Task: estimate the r2SCAN+rVV10 result for wurtzite GaN with 4.17% Zn and 4.17% Zr on the cation sublattice (zero pressure, one Ga$_{44}$Zn$_2$Zr$_2$N$_{48}$ SQS).
Answer: mean Born effective charge of N, ⊥ c -2.67 e and average Born effective charge of N, ∥ c -2.82 e

Task: estimate the r2SCAN+rVV10 result for wurtzite AlN with Mg on 16.7% of the cation sites and Ti on 16.7% of the cation sites ((0001) film at 0% biaxial strain, one quasi-random Al32Mg8Ti8N48 cell).
Answer: mean Born effective charge of N, ⊥ c -2.64 e and average Born effective charge of N, ∥ c -2.82 e

Q: What does r2SCAN+rVV10 give for wurtzite Al0.67Sc0.33N with Ca on 2.08% of the cation sites and O on 2.08% of the anion sites (stress-free, one quasi-random Al31Sc16CaN47O cell)?
A: The mean Born effective charge of N, ⊥ c is -2.76 e, the average Born effective charge of N, ∥ c is -2.92 e, the mean Born effective charge of O, ⊥ c is -2.28 e and the average Born effective charge of O, ∥ c is -2.50 e.

Q: What does r2SCAN+rVV10 give for wurtzite AlN with 16.7% Mg and 8.33% Ta on the cation sublattice ((0001) film, +1% biaxial strain, one Al$_{36}$Mg$_8$Ta$_4$N$_{48}$ SQS)?
A: The mean Born effective charge of N, ⊥ c is -2.56 e and the average Born effective charge of N, ∥ c is -2.75 e.

Q: What does r2SCAN+rVV10 give for wurtzite GaN with Li on 12.5% of the cation sites and Zr on 25% of the cation sites (stress-free, one quasi-random Ga30Zr12Li6N48 cell)?
A: The mean Born effective charge of N, ⊥ c is -2.81 e and the average Born effective charge of N, ∥ c is -3.05 e.

Task: estimate the r2SCAN+rVV10 result for wurtzite Al0.75Sc0.25N with Ga on 16.7% of the cation sites ((0001) film at -1% biaxial strain, one quasi-random Al28Sc12Ga8N48 cell).
Answer: mean Born effective charge of N, ⊥ c -2.71 e and average Born effective charge of N, ∥ c -2.85 e

Q: What does r2SCAN+rVV10 give for w-Al$_{0.75}$Sc$_{0.25}$N:(Hf,C) with Hf substituting 2.08% of cations and C substituting 2.08% of anions (zero pressure, one Al$_{35}$Sc$_{12}$HfCN$_{47}$ SQS)?
A: The mean Born effective charge of N, ⊥ c is -2.73 e, the average Born effective charge of N, ∥ c is -2.89 e, the mean Born effective charge of C, ⊥ c is -2.45 e and the average Born effective charge of C, ∥ c is -3.72 e.

Q: What does r2SCAN+rVV10 give for wurtzite GaN with 8.33% Ca and 8.33% Hf on the cation sublattice ((0001) film, 0% biaxial strain, one Ga$_{40}$Ca$_4$Hf$_4$N$_{48}$ SQS)?
A: The mean Born effective charge of N, ⊥ c is -2.70 e and the average Born effective charge of N, ∥ c is -2.87 e.

Task: estimate the r2SCAN+rVV10 result for wurtzite GaN with 33.3% Zn and 16.7% Nb on the cation sublattice (zero pressure, one Ga$_{24}$Zn$_{16}$Nb$_8$N$_{48}$ SQS).
Answer: mean Born effective charge of N, ⊥ c -2.74 e and average Born effective charge of N, ∥ c -2.94 e

Q: What does r2SCAN+rVV10 give for wurtzite GaN with 8.33% Mg and 4.17% Ta on the cation sublattice (zero pressure, one Ga$_{42}$Mg$_4$Ta$_2$N$_{48}$ SQS)?
A: The mean Born effective charge of N, ⊥ c is -2.63 e and the average Born effective charge of N, ∥ c is -2.78 e.

Task: estimate the r2SCAN+rVV10 result for wurtzite AlN with 25% Ca and 25% Si on the cation sublattice (zero pressure, one Al$_{24}$Ca$_{12}$Si$_{12}$N$_{48}$ SQS).
Answer: mean Born effective charge of N, ⊥ c -2.64 e and average Born effective charge of N, ∥ c -2.70 e

Q: What does r2SCAN+rVV10 give for wurtzite Al$_{0.67}$Sc$_{0.33}$N alloyed with Y at 16.7% of the cation sites ((0001) film, +3% biaxial strain, one Al$_{24}$Sc$_{16}$Y$_8$N$_{48}$ SQS)?
A: The mean Born effective charge of N, ⊥ c is -2.88 e and the average Born effective charge of N, ∥ c is -3.18 e.